* Y3AlO6 (space group Cmc21), Cd substituting for Al, 1 in 4: MS-B86bl total spin moment per cell 0.999 μB, largest atomic spin magnetic moment 0.442 μB
* monoclinic zinc monosulfide (space group Cm, no. 8), Si substituting for S (site 4 of 5), substitution level 1/20: DFT-LDA (remark: doubtful) total spin moment per cell 0.222 μB, largest atomic spin magnetic moment 0.106 μB